First-principles data

formula	space group	case	theory	remark	result	experiment
barium nickel phosphide (BaNi₂P₂)	I4/mmm, tetragonal	(001) biaxial strain, ε_∥ = +3.6%, ε_⊥ = 0	r2SCAN	-	density of states N(E) averaged over approximately E_F ± 0.2 eV 0.668 states/eV per atom; strain energy 24.99 meV per atom; average in-plane normal stress (+ tensile, − compressive) 5.651 GPa	-
PtCu	P4/nmm	on the lattice of PtAu	WC	-	density of states N(E) averaged over approximately E_F ± 0.2 eV 0.936 states/eV per atom; avg. Fermi velocity v_F 3.772 10⁵ m/s	-
BaLaPt2Bi2	P-3m1	on the lattice of BaLaNi2Bi2	LDA	-	density of states N(E) averaged over approximately E_F ± 0.2 eV 0.401 states/eV per atom	-
Pd-Au-Zn compound Pd₂AuZn₆	P6̄2m, hexagonal	-	WC	-	density of states N(E) averaged over approximately E_F ± 0.2 eV 0.305 states/eV per atom	-
Zn-Zr compound ZnZr₃	P6₃/mmc, hexagonal	-	PBEsol	doubtful: the average over energy may be far from the value at the Fermi level itself, and can even change the other way	density of states N(E) averaged over approximately E_F ± 0.2 eV 1.184 states/eV per atom	-
gold oxide (Au₃O)	P3̄1m, trigonal	-	HSEsol	-	density of states N(E) averaged over approximately E_F ± 0.2 eV 0.163 states/eV per atom	-
Ni2AuIn3	Cmmm	-	r2SCAN+rVV10	-	density of states N(E) averaged over approximately E_F ± 0.2 eV 0.476 states/eV per atom	-
cubic perovskite BaFeO₃	-	(111) biaxial strain, ε_∥ = +2.4%, ε_⊥ = 0	r2SCAN-L	-	density of states N(E) averaged over approximately E_F ± 0.2 eV 0.225 states/eV per atom; spin polarization around the Fermi energy 4.01 %; largest on-site spin moment 3.140 μB; strain energy 13.85 meV per atom; average in-plane normal stress (+ tensile, − compressive) 7.572 GPa	-
Nb-W compound NbW₃	Immm, orthorhombic	under 8 GPa pressure	BLYP	-	density of states N(E) averaged over approximately E_F ± 0.2 eV 0.417 states/eV per atom; avg. Fermi velocity v_F 7.671 10⁵ m/s	-
Sb4AlNAs4	I-4	on the lattice of Sb4GaNAs4	PBEsol	-	density of states N(E) averaged over approximately E_F ± 0.2 eV 0.212 states/eV per atom	-
Nb-Au compound NbAu₂	P6/mmm, hexagonal	-	r2SCAN	-	density of states N(E) averaged over approximately E_F ± 0.2 eV 0.287 states/eV per atom; avg. Fermi velocity v_F 6.587 10⁵ m/s	-
titanium palladium silicide (TiPd₅Si₄)	P4/mmm, tetragonal	-	LDA	-	density of states N(E) averaged over approximately E_F ± 0.2 eV 0.651 states/eV per atom; largest on-site spin moment 0.000 μB	-
Ti-Ta-Ru-Al compound Ti₄TaRu₃Al₂	P4mm, tetragonal	-	AM05	-	density of states N(E) averaged over approximately E_F ± 0.2 eV 0.968 states/eV per atom	-
FeCo2PdN	P4/mmm	+3.38% shear strain between [110] and [001]	LDA	-	density of states N(E) averaged over approximately E_F ± 0.2 eV 1.073 states/eV per atom; spin polarization around the Fermi energy -53.19 %; largest on-site spin moment 2.540 μB	-
SnVS₃Se	P3m1, trigonal	-	HSE06+D3(BJ)	-	density of states N(E) averaged over approximately E_F ± 0.2 eV 0.207 states/eV per atom; spin polarization around the Fermi energy 35.12 %; largest on-site spin moment 1.384 μB	-
molybdenum gallium boride (MoGaB₄)	Immm, orthorhombic	-	PBEsol	-	density of states N(E) averaged over approximately E_F ± 0.2 eV 0.385 states/eV per atom; Hill-averaged shear modulus G_H 128.8 GPa; polycrystalline Young's modulus (Hill) 326.9 GPa; ħω_p (directional average) 6.084 eV; direction-averaged resistivity scaling figure of merit (ρ_0λ) 8.041 10⁻¹⁶ Ω m²; Poisson's ratio (Voigt–Reuss–Hill average) 0.269	-
Zr-Co-Sn compound Zr₂Co₂Sn	Cmmm, orthorhombic	-	PBEsol+SOC	-	density of states N(E) averaged over approximately E_F ± 0.2 eV 0.907 states/eV per atom	-
La-Fe-Ga compound LaFeGa₅	P4/mmm, tetragonal	-	TM	not the ground state; doubtful	density of states N(E) averaged over approximately E_F ± 0.2 eV 0.489 states/eV per atom	-
D022 TaNi₃	-	-	N12	-	density of states N(E) averaged over approximately E_F ± 0.2 eV 0.358 states/eV per atom; avg. Fermi velocity v_F 4.604 10⁵ m/s	-
Au-Pd-In compound Au₂Pd₂In	C2/m, monoclinic	-	r2SCAN+SOC	-	density of states N(E) averaged over approximately E_F ± 0.2 eV 0.352 states/eV per atom	-
cobalt boride (CoB)	P6₃/mmc, hexagonal	at the lattice parameters of PtB	revTPSS	-	density of states N(E) averaged over approximately E_F ± 0.2 eV 0.578 states/eV per atom; avg. Fermi velocity v_F 1.303 10⁵ m/s; largest on-site spin moment 0.000 μB	-
L10 NiFe	P4/mmm, tetragonal	-	PBEsol	-	density of states N(E) averaged over approximately E_F ± 0.2 eV 0.631 states/eV per atom; spin polarization around the Fermi energy -31.60 %; largest on-site spin moment 2.598 μB	Fe0.5Ni0.5 (alloy, Fm-3m): ordered moment 2.6 μB (for Fe, neutron diffraction and magnetometry)
Zn-Mg compound Zn₃Mg	P6₃/mmc, hexagonal	-	LDA	-	density of states N(E) averaged over approximately E_F ± 0.2 eV 0.243 states/eV per atom	-
L12 Ni₃Si	-	shear strain of +4.5% between the [110] and [001] directions	r2SCAN+rVV10	-	density of states N(E) averaged over approximately E_F ± 0.2 eV 0.539 states/eV per atom; avg. Fermi velocity v_F 1.608 10⁵ m/s; strain energy 10.10 meV per atom; shear stress τ 6.980 GPa	-
WMoO4	Imm2	-	r2SCAN	-	density of states N(E) averaged over approximately E_F ± 0.2 eV 0.442 states/eV per atom	-
Dy2ScInO	P4/mmm	-	HSE06	doubtful	density of states N(E) averaged over approximately E_F ± 0.2 eV 0.468 states/eV per atom	-
Pt-Ag-Cu compound PtAg₂Cu	Cmmm, orthorhombic	at the lattice parameters of PtPd₂Cu	PBEsol	-	density of states N(E) averaged over approximately E_F ± 0.2 eV 0.340 states/eV per atom; avg. Fermi velocity v_F 7.812 10⁵ m/s; ħω_p (directional average) 6.832 eV; direction-averaged resistivity scaling figure of merit (ρ_0λ) 9.557 10⁻¹⁶ Ω m²	-
Ta-Cr-Fe compound Ta₂CrFe	Fm3̄m, cubic	-	LDA	-	density of states N(E) averaged over approximately E_F ± 0.2 eV 0.544 states/eV per atom; avg. Fermi velocity v_F 3.093 10⁵ m/s	-
IrNi5	Cmmm	-0.75% biaxial strain in the (010) plane	HSE06	doubtful: the cell isn't fully relaxed	density of states N(E) averaged over approximately E_F ± 0.2 eV 0.241 states/eV per atom; spin polarization around the Fermi energy -1.77 %; largest on-site spin moment 1.050 μB; strain energy 0.894 meV per atom; average in-plane normal stress (+ tensile, − compressive) -0.866 GPa	-
TaMoSe₂Te₂	P3m1, trigonal	(0001) biaxial strain, ε_∥ = +1.6%, ε_⊥ = 0	r2SCAN+rVV10	-	density of states N(E) averaged over approximately E_F ± 0.2 eV 0.481 states/eV per atom; strain energy 6.874 meV per atom; average in-plane normal stress (+ tensile, − compressive) 2.781 GPa	-
SrCaBr2	R-3m	-	r2SCAN+D3(BJ)	-	density of states N(E) averaged over approximately E_F ± 0.2 eV 0.561 states/eV per atom; avg. Fermi velocity v_F 3.197 10⁵ m/s	-
Mg-Y-Sc compound Mg₂Y₃Sc	P4/mmm, tetragonal	uniaxial strain ∥ [100]: +3%	HSE06	-	density of states N(E) averaged over approximately E_F ± 0.2 eV 1.044 states/eV per atom	-